First-principles data

crystal  space group  theory  density ρ [g/cc]  mean nearest-neighbour distance [Å]  unit-cell edge length a [Å]  average of the 12 shortest interatomic distances from the Ca site [Å]
barium calcium titanium oxide (BaCaTi$_{2}$O$_{6}$)  Fm$\bar{3}$m, No. 225  LDA  5.220  2.104  7.773  2.748